According to GGA-PBE, LiNaO6Ta2 (R3, #146) (+3% uniaxial deformation along [1-100], cell otherwise fixed) has a computed VBM–CBM gap of 3.15 eV.